Relaxed structures from a DFT study of CH3 adsorbed on Si-terminated PtSi(011) (axes b < a < c) precovered with 5.1 F per nm²

They can include metastable forms and reference structures, such as a clean host or a free molecule. Learned potentials proposed many of the starting structures, and made any amorphous part.

A slab (CF8H3Pt48Si48), relaxed in rev-vdW-DF2 with the first 48 atoms held:
108
Lattice="13.2958 0 0 -5.9615 11.8844 0 0 0 22.5" pbc="T T F"
Si 6.135 1.099 6
Si 12.101 1.52 6
Si 1.321 4.07 6
Si 7.286 4.491 6
Si -3.494 7.041 6
Si 2.472 7.462 6
Si 4.988 10.012 6
Si -2.342 10.433 6
Pt 3.877 0.831 6.859
Pt 8.06 2.352 6.859
Pt -0.938 3.802 6.859
Pt 3.245 5.323 6.859
Pt 7.544 6.773 6.859
Pt -1.569 8.294 6.859
Pt 2.729 9.744 6.859
Pt 6.912 11.265 6.859
Pt 10.164 0.376 7.21
Pt 1.167 1.826 7.21
Pt 5.35 3.347 7.21
Pt 9.648 4.797 7.21
Pt 0.535 6.318 7.21
Pt 4.834 7.768 7.21
Pt -4.279 9.289 7.21
Pt 0.019 10.739 7.21
Si 7.906 0.108 8.069
Si 10.422 2.658 8.069
Si 3.091 3.079 8.069
Si 5.607 5.629 8.069
Si -1.723 6.051 8.069
Si 0.793 8.601 8.069
Si 6.758 9.022 8.069
Si -4.021 11.572 8.069
Si 4.608 0.151 9.099
Si 7.124 2.701 9.099
Si -0.206 3.122 9.099
Si 2.31 5.672 9.099
Si 8.275 6.093 9.099
Si -2.505 8.643 9.099
Si 3.461 9.065 9.099
Si 5.977 11.615 9.099
Pt 0.567 0.984 9.958
Pt 4.866 2.433 9.958
Pt 9.049 3.955 9.958
Pt 0.051 5.405 9.958
Pt 4.234 6.926 9.958
Pt 8.533 8.376 9.958
Pt -0.58 9.897 9.958
Pt 3.719 11.347 9.958
Pt 11.17 1.946 10.24
Pt 1.542 7.907 10.223
Pt 6.937 0.47 10.265
Pt 2.112 3.447 10.254
Pt 6.352 4.916 10.261
Pt -2.67 6.412 10.323
Pt 5.787 9.383 10.267
Pt -3.266 10.866 10.267
Si 2.846 1.304 11.065
Si 8.935 1.634 11.086
Si -1.892 4.26 11.092
Si 4.101 4.612 11.063
Si 6.519 7.235 11.063
Si 1.695 10.207 11.082
Si 7.786 10.554 11.076
Si -0.662 7.544 11.155
Si 9.181 7.549 12.248
Si -0.466 1.181 12.278
Si 5.524 1.578 12.286
Si 7.983 4.139 12.278
Si 3.226 7.135 12.288
Si -1.609 10.073 12.293
Si 4.359 10.524 12.292
Si 0.613 4.653 12.482
Pt 10.477 0.925 13.037
Pt 1.537 2.372 13.039
Pt 5.663 3.896 13.047
Pt 9.985 5.295 13.015
Pt 0.937 6.958 12.971
Pt 3.561 0.385 13.139
Pt -1.235 3.292 13.111
Pt 2.998 4.83 13.149
Pt 7.221 6.339 13.14
Pt 5.203 8.315 13.065
Pt -3.967 9.848 13.055
Pt 0.374 11.251 13.075
Pt 7.816 1.861 13.171
Pt -1.811 7.831 13.242
Pt 2.438 9.337 13.155
Pt 6.667 10.787 13.16
Si 1.289 0.139 14.079
Si 3.772 2.683 14.072
Si 9.821 3.086 14.059
Si 4.947 6.059 14.081
Si 7.443 8.639 14.088
Si 0.165 8.974 14.122
Si 2.632 11.607 14.163
Si -2.299 6.271 14.967
F 1.05 0.27 15.661
F 3.982 2.518 15.655
F 9.604 3.183 15.654
F -1.152 5.46 15.73
F 4.717 6.188 15.664
F 7.633 8.483 15.671
F 0.084 9.134 15.724
C 2.961 11.384 15.993
F 9.954 6.626 16.12
H 3.876 10.797 16.154
H 9.043 0.488 16.462
H 2.112 10.861 16.459

A slab (CF8H3Pt48Si48), relaxed in rev-vdW-DF2 with the first 48 atoms held:
108
Lattice="13.2958 0 0 -5.9615 11.8844 0 0 0 22.5" pbc="T T F"
Si 6.135 1.099 6
Si 12.101 1.52 6
Si 1.321 4.07 6
Si 7.286 4.491 6
Si -3.494 7.041 6
Si 2.472 7.462 6
Si 4.988 10.012 6
Si -2.342 10.433 6
Pt 3.877 0.831 6.859
Pt 8.06 2.352 6.859
Pt -0.938 3.802 6.859
Pt 3.245 5.323 6.859
Pt 7.544 6.773 6.859
Pt -1.569 8.294 6.859
Pt 2.729 9.744 6.859
Pt 6.912 11.265 6.859
Pt 10.164 0.376 7.21
Pt 1.167 1.826 7.21
Pt 5.35 3.347 7.21
Pt 9.648 4.797 7.21
Pt 0.535 6.318 7.21
Pt 4.834 7.768 7.21
Pt -4.279 9.289 7.21
Pt 0.019 10.739 7.21
Si 7.906 0.108 8.069
Si 10.422 2.658 8.069
Si 3.091 3.079 8.069
Si 5.607 5.629 8.069
Si -1.723 6.051 8.069
Si 0.793 8.601 8.069
Si 6.758 9.022 8.069
Si -4.021 11.572 8.069
Si 4.608 0.151 9.099
Si 7.124 2.701 9.099
Si -0.206 3.122 9.099
Si 2.31 5.672 9.099
Si 8.275 6.093 9.099
Si -2.505 8.643 9.099
Si 3.461 9.065 9.099
Si 5.977 11.615 9.099
Pt 0.567 0.984 9.958
Pt 4.866 2.433 9.958
Pt 9.049 3.955 9.958
Pt 0.051 5.405 9.958
Pt 4.234 6.926 9.958
Pt 8.533 8.376 9.958
Pt -0.58 9.897 9.958
Pt 3.719 11.347 9.958
Pt 6.947 0.471 10.24
Pt 11.183 1.953 10.3
Pt 2.114 3.445 10.26
Pt 6.362 4.926 10.268
Pt -2.69 6.408 10.265
Pt 1.554 7.92 10.296
Pt 5.791 9.371 10.261
Pt -3.267 10.873 10.279
Si 2.851 1.308 11.079
Si 8.944 1.621 11.071
Si -1.969 4.271 11.091
Si 4.112 4.617 11.08
Si 6.52 7.232 11.076
Si -0.697 7.591 11.083
Si 1.723 10.223 11.131
Si 7.783 10.558 11.069
Si 4.37 10.519 12.224
Si -0.47 1.214 12.29
Si 5.48 1.628 12.291
Si 8.014 4.198 12.292
Si 0.697 4.6 12.292
Si 3.189 7.154 12.3
Si 9.18 7.559 12.298
Si -1.65 10.102 12.282
Pt 0.327 11.261 12.897
Pt 10.477 0.903 13.124
Pt 7.811 1.931 13.073
Pt 1.522 2.393 13.062
Pt 5.658 3.938 13.051
Pt 10.014 5.359 13.065
Pt 0.861 6.915 13.086
Pt 5.188 8.316 13.052
Pt -3.975 9.869 13.072
Pt 3.533 0.408 13.16
Pt -1.257 3.386 13.178
Pt 2.994 4.859 13.166
Pt 7.219 6.361 13.171
Pt -1.813 7.83 13.164
Pt 6.671 10.811 13.151
Pt 2.458 9.376 13.262
Si 1.284 0.157 14.097
Si 9.753 3.075 14.065
Si -1.039 5.69 14.106
Si 4.949 6.081 14.097
Si 7.43 8.656 14.102
Si 0.174 9.111 14.081
Si 3.773 2.709 14.16
Si 3.196 11.333 14.537
F 8.05 0.156 15.481
F 9.442 3.229 15.633
F -0.173 9.297 15.638
F 4.194 10.723 15.644
F 1.033 0.295 15.679
F -0.799 5.511 15.682
F 4.701 6.197 15.681
F 7.646 8.502 15.683
C 4.101 2.473 15.988
H 4.994 1.848 16.142
H 3.237 1.984 16.461
H 4.267 3.454 16.46

A slab (CF8H3Pt48Si48), relaxed in rev-vdW-DF2 with the first 48 atoms held:
108
Lattice="13.2958 0 0 -5.9615 11.8844 0 0 0 22.5" pbc="T T F"
Si 6.135 1.099 6
Si 12.101 1.52 6
Si 1.321 4.07 6
Si 7.286 4.491 6
Si -3.494 7.041 6
Si 2.472 7.462 6
Si 4.988 10.012 6
Si -2.342 10.433 6
Pt 3.877 0.831 6.859
Pt 8.06 2.352 6.859
Pt -0.938 3.802 6.859
Pt 3.245 5.323 6.859
Pt 7.544 6.773 6.859
Pt -1.569 8.294 6.859
Pt 2.729 9.744 6.859
Pt 6.912 11.265 6.859
Pt 10.164 0.376 7.21
Pt 1.167 1.826 7.21
Pt 5.35 3.347 7.21
Pt 9.648 4.797 7.21
Pt 0.535 6.318 7.21
Pt 4.834 7.768 7.21
Pt -4.279 9.289 7.21
Pt 0.019 10.739 7.21
Si 7.906 0.108 8.069
Si 10.422 2.658 8.069
Si 3.091 3.079 8.069
Si 5.607 5.629 8.069
Si -1.723 6.051 8.069
Si 0.793 8.601 8.069
Si 6.758 9.022 8.069
Si -4.021 11.572 8.069
Si 4.608 0.151 9.099
Si 7.124 2.701 9.099
Si -0.206 3.122 9.099
Si 2.31 5.672 9.099
Si 8.275 6.093 9.099
Si -2.505 8.643 9.099
Si 3.461 9.065 9.099
Si 5.977 11.615 9.099
Pt 0.567 0.984 9.958
Pt 4.866 2.433 9.958
Pt 9.049 3.955 9.958
Pt 0.051 5.405 9.958
Pt 4.234 6.926 9.958
Pt 8.533 8.376 9.958
Pt -0.58 9.897 9.958
Pt 3.719 11.347 9.958
Pt 5.787 9.369 10.232
Pt 6.936 0.472 10.261
Pt 11.186 1.957 10.257
Pt 2.119 3.441 10.287
Pt 6.365 4.928 10.258
Pt -2.691 6.407 10.263
Pt 1.547 7.895 10.269
Pt -3.266 10.868 10.274
Si 2.819 1.299 11.085
Si 8.941 1.642 11.073
Si -1.955 4.262 11.074
Si 4.123 4.614 11.075
Si 6.521 7.235 11.076
Si -0.696 7.58 11.077
Si 1.694 10.21 11.078
Si 7.792 10.564 11.098
Si -0.408 1.154 12.342
Si 5.56 1.629 12.266
Si 8.044 4.183 12.29
Si 0.731 4.538 12.309
Si 3.192 7.106 12.277
Si 9.203 7.611 12.316
Si -1.615 10.107 12.286
Si 4.312 10.527 12.289
Pt 10.484 0.971 13.022
Pt 5.712 3.945 13.045
Pt 5.167 8.273 13.041
Pt 3.645 0.427 13.101
Pt -1.229 3.36 13.147
Pt 10.031 5.356 13.067
Pt 0.86 6.868 13.06
Pt 2.41 9.289 13.149
Pt -3.997 9.967 13.11
Pt 6.548 10.759 13.063
Pt 0.409 11.281 13.055
Pt 7.831 1.887 13.161
Pt 1.563 2.304 13.166
Pt 3.021 4.827 13.169
Pt 7.261 6.379 13.167
Pt -1.8 7.832 13.164
Si 3.834 2.708 14.093
Si 9.797 3.102 14.082
Si -1.022 5.658 14.094
Si 4.979 6.068 14.092
Si 7.42 8.712 14.058
Si 0.157 9.051 14.091
Si 2.648 11.617 14.146
Si 1.58 0.127 14.547
F 0.178 0.206 15.369
F 4.159 2.542 15.653
F 9.557 3.205 15.668
F -0.801 5.494 15.674
F 4.73 6.196 15.672
F 7.569 8.574 15.651
F -0.065 9.183 15.677
F 2.552 0.124 15.842
C 2.973 11.39 15.975
H 3.898 10.815 16.133
H 9.047 0.494 16.446
H 2.132 10.857 16.444

A slab (F8Pt48Si48), relaxed in rev-vdW-DF2 with the first 48 atoms held:
104
Lattice="13.2958 0 0 -5.9615 11.8844 0 0 0 22.5" pbc="T T F"
Si 6.135 1.099 6
Si 12.101 1.52 6
Si 1.321 4.07 6
Si 7.286 4.491 6
Si -3.494 7.041 6
Si 2.472 7.462 6
Si 4.988 10.012 6
Si -2.342 10.433 6
Pt 3.877 0.831 6.859
Pt 8.06 2.352 6.859
Pt -0.938 3.802 6.859
Pt 3.245 5.323 6.859
Pt 7.544 6.773 6.859
Pt -1.569 8.294 6.859
Pt 2.729 9.744 6.859
Pt 6.912 11.265 6.859
Pt 10.164 0.376 7.21
Pt 1.167 1.826 7.21
Pt 5.35 3.347 7.21
Pt 9.648 4.797 7.21
Pt 0.535 6.318 7.21
Pt 4.834 7.768 7.21
Pt -4.279 9.289 7.21
Pt 0.019 10.739 7.21
Si 7.906 0.108 8.069
Si 10.422 2.658 8.069
Si 3.091 3.079 8.069
Si 5.607 5.629 8.069
Si -1.723 6.051 8.069
Si 0.793 8.601 8.069
Si 6.758 9.022 8.069
Si -4.021 11.572 8.069
Si 4.608 0.151 9.099
Si 7.124 2.701 9.099
Si -0.206 3.122 9.099
Si 2.31 5.672 9.099
Si 8.275 6.093 9.099
Si -2.505 8.643 9.099
Si 3.461 9.065 9.099
Si 5.977 11.615 9.099
Pt 0.567 0.984 9.958
Pt 4.866 2.433 9.958
Pt 9.049 3.955 9.958
Pt 0.051 5.405 9.958
Pt 4.234 6.926 9.958
Pt 8.533 8.376 9.958
Pt -0.58 9.897 9.958
Pt 3.719 11.347 9.958
Pt 11.168 1.949 10.247
Pt 1.542 7.908 10.226
Pt 6.945 0.464 10.26
Pt 2.112 3.45 10.255
Pt 6.352 4.919 10.261
Pt -2.671 6.415 10.322
Pt 5.788 9.384 10.27
Pt -3.269 10.869 10.267
Si 2.845 1.307 11.063
Si 8.942 1.621 11.1
Si -1.893 4.263 11.093
Si 4.1 4.616 11.066
Si 6.52 7.238 11.066
Si 1.696 10.201 11.115
Si 7.785 10.557 11.075
Si -0.662 7.549 11.153
Si -0.472 1.194 12.28
Si 5.512 1.603 12.288
Si 7.98 4.158 12.279
Si 3.218 7.162 12.291
Si 9.177 7.561 12.25
Si -1.617 10.083 12.289
Si 4.36 10.54 12.276
Si 0.617 4.664 12.462
Pt 1.533 2.383 13.037
Pt 9.985 5.31 13.01
Pt 0.939 6.965 12.979
Pt 0.358 11.277 13.048
Pt 3.551 0.396 13.14
Pt 10.488 0.935 13.102
Pt -1.229 3.308 13.117
Pt 5.661 3.914 13.055
Pt 2.998 4.849 13.149
Pt 7.215 6.356 13.149
Pt 5.196 8.328 13.063
Pt -3.974 9.858 13.059
Pt 7.815 1.876 13.174
Pt -1.809 7.842 13.238
Pt 2.444 9.359 13.22
Pt 6.666 10.803 13.155
Si 1.286 0.153 14.084
Si 3.762 2.699 14.076
Si 9.826 3.113 14.065
Si 4.94 6.076 14.088
Si 7.436 8.657 14.095
Si 0.161 8.979 14.126
Si 2.637 11.609 14.131
Si -2.305 6.288 14.967
F 9.585 3.233 15.65
F 1.044 0.282 15.664
F 3.978 2.532 15.656
F -1.165 5.472 15.731
F 4.708 6.209 15.668
F 7.635 8.498 15.675
F 0.039 9.176 15.717
F 9.944 6.652 16.113
